- ZrNBr, nanosheet, -2% biaxial strain in its plane: SevenNet-l3i5+D3(BJ) (machine-learned potential) min. optical phonon freq. at Γ (imag. as negative) 30.81 cm-1
- Ag2Cd (Immm, no. 71): DFT (PBE) DOS within ~0.2 eV of E_F 0.300 states/eV per atom
- AuSbW2O8 (P2, no. 3): HSE06@PBE calculated E_g 2.4 eV
- BiRuSc2O6 (R3, no. 146), on the lattice of BiRuFe2O6: DFT (PBE) calculated E_g 0.0 eV